First-principles data

Compound, Space group, Case, Functional, Remark, Log10 of the vacancies per host atom needed to trap half of the Br (100 °C), Log10 of the vacancies per host atom needed to trap half of the Br (400 °C), Log10 of the vacancies per host atom needed to trap half of the Br (800 °C)
Cu, "Fm-3m, no. 225", bound vacancy–bromine pair, PBEsol on rescaled r2SCAN geometries, "not checked against measurements; the small cell strains the interstitial, raising its energy", -62.6, -34.3, -21.2
NiSi, "Pnma, no. 62", one Br atom captured by the Si monovacancy, RPBE on rescaled r2SCAN geometries, "not checked against measurements; the small cell strains the interstitial, raising its energy", -47.5, -26.4, -16.6